First-principles data

Q: What does r²SCAN+rVV10 give for the reaction Ag* + PMe3(g) → Ag(PMe3)* at a top Ag atom (originally bonded to 4 Cl) on AgCl(100) (1.81 nm² cell) (remark: not checked against measurements; the whole slab distorted, so it may not be the real surface)?
A: The reaction energy of the ligand's uptake is -1.47 eV.

Q: What does r²SCAN+rVV10 give for the reaction Mn* + en(g) → Mn(en)* (en = ethylenediamine) at a top Mn atom (originally bonded to 5 Cl) on (10-14) surface of MnCl₂ (cell area 1.58 nm²) (remark: not checked against measurements)?
A: The reaction energy of the ligand's uptake is -1.80 eV.

Task: estimate the RPBE//r²SCAN+rVV10 result for the reaction Zn(OCH3)* + F* + Si(CH3)3(OCH3)(g) → Zn(OCH3)2* + SiF(CH3)3(g) at the added Zn atom (originally bonded to 5 F) on ZnF₂(110) with one added ZnF₂ unit (cell area 1.65 nm²) (remark: not checked against measurements).
Answer: reaction energy of the ligand's uptake -0.16 eV

Task: estimate the RPBE//r²SCAN+rVV10 result for the reaction Zr* + pyridine(g) → Zr(py)* (py = pyridine) at a top Zr atom (originally bonded to 6 F) on ZrF₄ in amorphous form (cell area 1.39 nm²) (remark: not checked against measurements; one site of one small amorphous model).
Answer: reaction energy of the ligand's uptake -0.42 eV

Task: estimate the ωB97M-V//r²SCAN+rVV10 result for the reaction Hf(OCH3)* + F* + Si(CH3)3(OCH3)(g) → Hf(OCH3)2* + SiF(CH3)3(g) at the added Hf atom (originally bonded to 6 F) on HfF₄(100) with one added HfF₄ unit (cell area 1.52 nm²) (remark: not checked against measurements).
Answer: reaction energy of the ligand's uptake -0.49 eV

Task: estimate the RPBE//r²SCAN+rVV10 result for the reaction AlCl3(py)* + pyridine(g) → AlCl3(py)2* (py = pyridine) at a top Al atom (originally bonded to 3 O) on bare amorphous Al₂O₃ surface (cell area 1.11 nm²) (remark: not checked against measurements; a state may be metastable; crowded by its periodic images; one patch of a glass that a learned potential made).
Answer: reaction energy of the ligand's uptake 0.57 eV

Q: What does RPBE//r²SCAN+rVV10 give for the reaction CoI* + Cl* + HI(g) → CoI2* + HCl(g) at the added Co atom (originally bonded to 4 Cl) on CoCl₂(10-14) with one added CoCl₂ unit (cell area 1.49 nm²) (remark: not checked against measurements; its electronic state is in doubt)?
A: The reaction energy of the ligand's uptake is -0.17 eV.

Task: estimate the r²SCAN+rVV10 result for the reaction AlI* + F* + HI(g) → AlI2* + HF(g) at a top Al atom (originally bonded to 6 F) on α-AlF3(01-12) at its sixfold site (1.92 nm² cell) (remark: not checked against measurements; a state may be metastable).
Answer: reaction energy of the ligand's uptake 1.10 eV

Q: What does rev-vdW-DF2//r²SCAN+rVV10 give for the reaction Sr* + F* + Hdmae(g) → Sr(dmae)* + HF(g) (dmae = 2-dimethylaminoethoxide) at a top Sr atom (originally bonded to 7 F) on (111) surface of SrF₂ (cell area 1.29 nm²) (remark: not checked against measurements)?
A: The reaction energy of the ligand's uptake is 0.39 eV.

Q: What does ωB97M-V//r²SCAN+rVV10 give for the reaction GaBr* + F* + SiBr4(g) → GaBr2* + SiFBr3(g) at a top Ga atom (originally bonded to 5 F) on GaF₃(01-12) at its fivefold site (cell area 2.01 nm²) (remark: not checked against measurements; a state may be metastable)?
A: The reaction energy of the ligand's uptake is -0.37 eV.

Task: estimate the ωB97M-V//r²SCAN+rVV10 result for the reaction Sc(C2H5)* + F* + C2H6(g) → Sc(C2H5)2* + HF(g) at a top Sc atom (originally bonded to 5 F) on ScF₃(100) at its fivefold site (cell area 1.62 nm²) (remark: not checked against measurements; includes a rearrangement of the surface).
Answer: reaction energy of the ligand's uptake 2.51 eV

Task: estimate the HSE06-D3(BJ)//r²SCAN+rVV10 result for the reaction Ga* + Hacac(g) → Ga(acac)* + H* (on O) at a top Ga atom (originally bonded to 3 O) on bare (010) surface of β-Ga₂O₃ (cell area 1.37 nm²) (remark: not checked against measurements; the surface is metastable, as it has a lower form).
Answer: reaction energy of the ligand's uptake -3.82 eV

Q: What does rev-vdW-DF2//r²SCAN+rVV10 give for the reaction Sc* + CH3OH(g) → Sc(OCH3)* + H* (on O) at a top Sc atom (originally bonded to 5 O) on bare bixbyite-type Sc₂O₃(111) (cell area 1.67 nm²) (remark: not checked against measurements)?
A: The reaction energy of the ligand's uptake is -1.75 eV.

Q: What does ωB97M-V//r²SCAN+rVV10 give for the reaction Cu* + pyridine(g) → Cu(py)* (py = pyridine) at a top Cu atom (originally bonded to 3 Cl) on CuCl(110) (1.60 nm² cell) (remark: not checked against measurements; the whole slab distorted, so it may not be the real surface)?
A: The reaction energy of the ligand's uptake is -1.17 eV.

Task: estimate the ωB97M-V//r²SCAN+rVV10 result for the reaction La(OiPr)2* + F* + iPrOH(g) → La(OiPr)3* + HF(g) at a top La atom (originally bonded to 9 F) on (0001) surface of LaF₃ (cell area 1.33 nm²) (remark: not checked against measurements).
Answer: reaction energy of the ligand's uptake 0.38 eV

Q: What does RPBE//r²SCAN+rVV10 give for the reaction NiBr* + Cl* + HBr(g) → NiBr2* + HCl(g) at the added Ni atom (originally bonded to 4 Cl) on NiCl₂(10-14) with one added NiCl₂ unit (cell area 1.44 nm²) (remark: not checked against measurements; its electronic state is in doubt)?
A: The reaction energy of the ligand's uptake is -0.02 eV.

Task: estimate the rev-vdW-DF2//r²SCAN+rVV10 result for the reaction In(acnac)* + F* + Hacnac(g) → In(acnac)2* + HF(g) (acnac = 4-iminopent-2-en-2-olate) at a top In atom (originally bonded to 6 F) on (01-12) surface of InF₃ (cell area 1.17 nm²) (remark: not checked against measurements; a state may be metastable; crowded by its periodic images).
Answer: reaction energy of the ligand's uptake -0.07 eV

Task: estimate the HSE06-D3(BJ)//r²SCAN+rVV10 result for the reaction Sn(tfac)* + F* + Htfac(g) → Sn(tfac)2* + HF(g) (tfac = trifluoroacetylacetonate) at a top Sn atom (originally bonded to 5 O and 1 F) on SnO₂(110) (rutile, fluorinated, F coverage 9.3 nm⁻²) (cell area 1.29 nm²) (remark: not checked against measurements; a state may be metastable; sensitive to the slab's thickness).
Answer: reaction energy of the ligand's uptake 2.10 eV

Task: estimate the rev-vdW-DF2//r²SCAN+rVV10 result for the reaction Hf(NMe2)3* + F* + HNMe2(g) → Hf(NMe2)4* + HF(g) at a top Hf atom (originally bonded to 6 F; already out on the surface, 6.3 Å from its lattice site) on fluorinated monoclinic HfO₂(-111) surface at a F coverage of 18.3 nm⁻² (reconstructed surface, 1.31 nm² cell) (remark: not checked against measurements; includes a rearrangement of the surface; the surface has many rebuilt forms, and lower ones may exist; the surface is metastable, as it has a lower form).
Answer: reaction energy of the ligand's uptake 0.98 eV

Q: What does r²SCAN+rVV10 give for the reaction Fe(CH3)2* + F* + Al(CH3)3(g) → Fe(CH3)3* + AlF(CH3)2(g) at a top Fe atom (originally bonded to 5 F) on FeF₃(01-12) at its fivefold site (cell area 1.33 nm²) (remark: not checked against measurements; a state may be metastable; its electronic state is in doubt)?
A: The reaction energy of the ligand's uptake is -0.06 eV.

Task: estimate the rev-vdW-DF2//r²SCAN+rVV10 result for the reaction La(OCH3)2* + Cl* + CH3OH(g) → La(OCH3)3* + HCl(g) at a top La atom (originally bonded to 8 Cl) on (10-10) surface of LaCl₃ (cell area 1.96 nm²) (remark: not checked against measurements; a state may be metastable).
Answer: reaction energy of the ligand's uptake 0.61 eV

Task: estimate the rev-vdW-DF2//r²SCAN+rVV10 result for the reaction YCl3* + PEt3(g) → YCl3(PEt3)* at a top Y atom (originally bonded to 5 O) on bare bixbyite-type Y₂O₃(111) (cell area 1.94 nm²) (remark: not checked against measurements; a state may be metastable).
Answer: reaction energy of the ligand's uptake -0.49 eV

Q: What does RPBE//r²SCAN+rVV10 give for the reaction Ga* + F* + HCOOH(g) → Ga(HCOO)* + HF(g) at a top Ga atom (originally bonded to 3 N and 3 F) on F-covered GaN(0001) having three F atoms for each four uppermost Ga (cell area 1.40 nm²) (remark: not checked against measurements; the polar slab has an unscreened field)?
A: The reaction energy of the ligand's uptake is -0.81 eV.

Task: estimate the r²SCAN+rVV10 result for the reaction Hf(C2H5)* + F* + C2H6(g) → Hf(C2H5)2* + HF(g) at a top Hf atom (originally bonded to 6 F) on HfOF₂ in amorphous form (cell area 1.39 nm²) (remark: not checked against measurements; a state may be metastable; one site of one small amorphous model).
Answer: reaction energy of the ligand's uptake 2.20 eV

Task: estimate the r²SCAN+rVV10 result for the reaction CoCl2(PMe3)* + PMe3(g) → CoCl2(PMe3)2* at a top Co atom (originally bonded to 5 O) on bare CoO(100) surface (cell area 1.42 nm²) (remark: not checked against measurements; includes a rearrangement of the surface).
Answer: reaction energy of the ligand's uptake -0.75 eV

Q: What does RPBE//r²SCAN+rVV10 give for the reaction Ni(HCOO)* + F* + HCOOH(g) → Ni(HCOO)2* + HF(g) at a top Ni atom (originally bonded to 5 F) on (110) surface of NiF₂ (cell area 1.20 nm²) (remark: not checked against measurements)?
A: The reaction energy of the ligand's uptake is 0.25 eV.

Q: What does HSE06-D3(BJ)//r²SCAN+rVV10 give for the reaction Al* + F* + C2H6(g) → Al(C2H5)* + HF(g) at a top Al atom (originally bonded to 3 N and 3 F) on F-covered AlN(0001) having three F atoms for each four uppermost Al (cell area 1.33 nm²) (remark: not checked against measurements; the polar slab has an unscreened field)?
A: The reaction energy of the ligand's uptake is 1.47 eV.

Task: estimate the r²SCAN+rVV10 result for the reaction Ni(CO)3* + CO(g) → Ni(CO)4* at the added Ni atom (originally bonded to 3 Ni) on Ni(111) with an adatom (1.30 nm² cell) (remark: not checked against measurements; a ligand lies nearer to the terrace than to the adatom; a state may be metastable).
Answer: reaction energy of the ligand's uptake -1.30 eV

Task: estimate the rev-vdW-DF2//r²SCAN+rVV10 result for the reaction Cr(NMe2)* + F* + HNMe2(g) → Cr(NMe2)2* + HF(g) at a top Cr atom (originally bonded to 5 F) on CrF3(01-12) at its fivefold site (1.27 nm² cell) (remark: not checked against measurements; a ligand is more a radical than an anion; a state may be metastable; another spin state is close in energy; electrons also move or pair; includes a change of distant moments; its electronic state is in doubt).
Answer: reaction energy of the ligand's uptake 0.79 eV

Q: What does rev-vdW-DF2//r²SCAN+rVV10 give for the reaction Sn* + F* + Hacnac(g) → Sn(acnac)* + HF(g) (acnac = 4-iminopent-2-en-2-olate) at a top Sn atom (originally bonded to 6 F) on (001) surface of SnF₄ (cell area 1.65 nm²) (remark: not checked against measurements)?
A: The reaction energy of the ligand's uptake is -0.79 eV.

Task: estimate the ωB97M-V//r²SCAN+rVV10 result for the reaction Cu(PMe3)* + PMe3(g) → Cu(PMe3)2* at a top Cu atom (originally bonded to 3 I) on (110) surface of CuI (cell area 1.52 nm²) (remark: not checked against measurements; includes a rearrangement of the surface).
Answer: reaction energy of the ligand's uptake -0.92 eV

Task: estimate the RPBE//r²SCAN+rVV10 result for the reaction Si* + CF3COOH(g) → Si(CF3COO)* + H* (on O) at a top Si atom (originally bonded to 4 O) on amorphous SiO₂ bearing 1.4 free OH groups per nm² (cell area 1.45 nm²) (remark: not checked against measurements; a state may be metastable; one patch of a glass that a learned potential made; the site is in a strained three-membered ring; the surface is metastable, as it has a lower form).
Answer: reaction energy of the ligand's uptake -0.74 eV